Simulation summary

low-temperature chromium triiodide
functional: r²SCAN+U+rVV10
single-axis rms displacement u_rms (Cr, 0 K): 0.045 Å
single-axis rms displacement u_rms (I, 0 K): 0.044 Å

spinel manganese thiochromite
functional: hybrid DFT (HSE06)
clamped-ion dielectric permittivity ε(∞): 7.38
index of refraction: 2.72
birefringence δ: 0.000
optical reflectivity at photon energies below E_g: 0.213
electronic polarizability α_e: 20.9 Å³ per formula unit

Ca₆P₃N (R-3, no. 148), at 600 K
functional: r²SCAN+rVV10
lattice thermal conductivity κ_L in the a direction: 2.1 W/m-K
lattice thermal conductivity along [010]: 2.1 W/m-K
lattice thermal conductivity κ_l in the c direction: 1.9 W/m-K

Al₂O₃ (alumina) (Pna2₁, no. 33), at 600 K
functional: DFT (r2SCAN)
frequency at which the normalised accumulated lattice thermal conductivity reaches 50%: 110 cm-1
frequency at which the normalised accumulated lattice thermal conductivity reaches 90%: 393 cm-1

alpha-Bi₂O₅Se (Aem2, no. 39)
functional: r²SCAN and r²SCAN+rVV10
clamped-ion dielectric permittivity ε(∞): 4.79
index of refraction: 2.19
birefringence δ: 0.123
optical reflectivity at photon energies below E_g: 0.139
electronic polarizability α_e: 16.8 Å³ per formula unit
highest polar longitudinal optical phonon frequency: 820 cm-1

MgCuAs₂O₇ (P2₁/c, no. 14)
functional: DFT (r2SCAN)
Cu rms displacement from equilibrium along a, ⟨u_a²⟩^(1/2), at 298 K: 0.076 Å
√⟨u_b²⟩ of Cu at 298 K: 0.070 Å
r.m.s. amplitude of thermal vibration of Cu along the c-axis at T = 298 K: 0.097 Å
Mg rms displacement from equilibrium along a, ⟨u_a²⟩^(1/2), at 298 K: 0.079 Å
√⟨u_b²⟩ of Mg at 298 K: 0.073 Å
r.m.s. amplitude of thermal vibration of Mg along the c-axis at T = 298 K: 0.089 Å

calcium gallium rhodium oxide Ca₂GaRhO₅ (Cmc2₁, no. 36)
functional: DFT (r2SCAN)
remark: without LO-TO splitting
maximum zone-center phonon frequency (no LO-TO splitting): 697 cm-1

calcium zinc oxide CaZnO₂ (P3₁21, no. 152), hole carriers
functional: HSE06 + spin-orbit coupling
remark: The holes are so heavy that they may hop rather than move in bands, which the calculation assumes
Seebeck coefficient at 600 K and a carrier concentration of 1e+18 cm⁻³: 862 μV/K
Seebeck coefficient at 600 K and a carrier concentration of 1e+19 cm⁻³: 664 μV/K
Seebeck coefficient at 600 K and a carrier concentration of 1e+20 cm⁻³: 466 μV/K
Seebeck coefficient at 600 K and a carrier concentration of 1e+21 cm⁻³: 268 μV/K

Au₂BaSiS₄ (I222, no. 23), at 300 K
functional: r²SCAN+rVV10
κ_ph: 1.6 W/m-K
lattice thermal conductivity κ_pure of isotopically pure material: 1.6 W/m-K
κ_L at 100 nm grain size: 1.2 W/m-K
thermal diffusivity α (lattice only): 1.0 mm²/s
heat capacity at constant volume (C_v): 1.54 MJ/(m³ K)
heat-capacity-weighted anharmonic phonon linewidth as a percentage of frequency: 2.7

LaSF (lanthanum fluorosulfide) (P4/nmm, no. 129), at 600 K
functional: DFT (r2SCAN)
frequency at which the normalised accumulated lattice thermal conductivity reaches 50%: 67 cm-1
frequency at which the normalised accumulated lattice thermal conductivity reaches 90%: 181 cm-1

MgSeO₄ (magnesium selenate) (Cmcm, no. 63)
functional: DFT (r2SCAN)
average second-order on-site IFC of Mg atoms: 145 N/m
average second-order on-site IFC of Se atoms: 985 N/m
average second-order on-site IFC of O atoms: 287 N/m

CoGeF₆ (R-3, no. 148), at 600 K
functional: r²SCAN+U
third-order anharmonic force in classically sampled thermal configurations as a percent of the harmonic force: 24
percentage contribution of four-phonon processes to the scattering of heat-carrying phonons: 22
Wigner coherence term as a percentage of total κ_L: 16

gadolinium scandium oxide Gd₃ScO₆ (R-3, no. 148)
functional: DFT (r2SCAN)
r.m.s. amplitude of thermal vibration of Gd along the c-axis at T = 298 K: 0.068 Å
root-mean-square displacement of gadolinium perpendicular to the c axis at 298 K: 0.062 Å
r.m.s. amplitude of thermal vibration of Sc along the c-axis at T = 298 K: 0.069 Å
root-mean-square displacement of scandium perpendicular to the c axis at 298 K: 0.066 Å
r.m.s. amplitude of thermal vibration of O along the c-axis at T = 298 K: 0.083 Å
root-mean-square displacement of oxygen perpendicular to the c axis at 298 K: 0.076 Å

juangodoyite Na₂CuC₂O₆, at 300 K
functional: DFT (r2SCAN)
frequency at which the normalised accumulated lattice thermal conductivity reaches 50%: 49 cm-1
frequency at which the normalised accumulated lattice thermal conductivity reaches 90%: 141 cm-1

InPSe₃S (P1, no. 1), n-type carriers
functional: HSE06 + spin-orbit coupling
Seebeck coefficient at 300 K and a carrier concentration of 1e+18 cm⁻³: -481 μV/K
Seebeck coefficient at 300 K and a carrier concentration of 1e+19 cm⁻³: -286 μV/K
Seebeck coefficient at 300 K and a carrier concentration of 1e+20 cm⁻³: -116 μV/K
Seebeck coefficient at 300 K and a carrier concentration of 1e+21 cm⁻³: -41 μV/K

FeSr₂TeO₆ (P-1, no. 2)
functional: r²SCAN+U
E_hull: 18 meV atom⁻¹
crystallographic density D_x: 5.89 g/cc
DFT+SOC formation energy: -2.287 eV per atom

intermetallic CuAl (C2/m, no. 12)
functional: DFT (r2SCAN)
phonon cutoff frequency: 387 cm-1
average phonon frequency ⟨ω⟩: 208 cm-1
Θ_D from the first moment of the phonon DOS: 399 K
largest frequency gap in the phonon band structure: 0 cm-1
ZPE: 38.7 meV atom⁻¹
heat capacity per unit mass at constant volume and 298 K: 0.501 J/g·K

gold aluminum sulfide AuAl₅S₈ (F-43m, no. 216), at 600 K
functional: DFT (r2SCAN)
third-order anharmonic force in classically sampled thermal configurations as a percent of the harmonic force: 23
percentage contribution of four-phonon processes to the scattering of heat-carrying phonons: 17
Wigner coherence term as a percentage of total κ_L: 38

Y3AlVS7 (P63)
functional: r²SCAN and HSE06
highest electromechanical coupling k² in the thickness-shear mode: 1.8 %
largest thin-film piezoelectric coefficient e_31,f: 0.40 C/m2
highest piezoelectric harvester figure of merit: 1.2 GPa

potassium cobalt oxide K₃CoO₂ (Pnma, no. 62)
functional: DFT (r2SCAN)
net spin moment: 0.00 Bohr magnetons per atom

WSeS (tungsten sulfoselenide) (P-6m2, no. 187)
functional: r²SCAN+rVV10 and r²SCAN
remark: signs depend on the cell's orientation
piezoelectric coefficient d22: 0.0 pC/N

iron thorium selenide FeTh₂Se₅ (C2/c, no. 15), at 300 K
functional: DFT (r2SCAN)
κ_ph: 1.3 W/m-K
lattice thermal conductivity κ_pure of isotopically pure material: 1.3 W/m-K
κ_L at 100 nm grain size: 1.0 W/m-K
thermal diffusivity α (lattice only): 0.78 mm²/s
heat capacity at constant volume (C_v): 1.62 MJ/(m³ K)
heat-capacity-weighted anharmonic phonon linewidth as a percentage of frequency: 2.7

NaPTeO5 (P-1), electrons
functional: HSE06 + spin-orbit coupling
Seebeck coefficient at 600 K and a carrier concentration of 1e+18 cm⁻³: -684 μV/K
Seebeck coefficient at 600 K and a carrier concentration of 1e+19 cm⁻³: -486 μV/K
Seebeck coefficient at 600 K and a carrier concentration of 1e+20 cm⁻³: -290 μV/K
Seebeck coefficient at 600 K and a carrier concentration of 1e+21 cm⁻³: -112 μV/K

BiCa₂Sr₂SbO (I4mm, no. 107)
functional: r²SCAN+rVV10
E_hull: 1 meV atom⁻¹
atomization energy per atom: 4.22 eV per atom
crystallographic density D_x: 5.13 g/cc
DFT+SOC formation energy: -1.852 eV per atom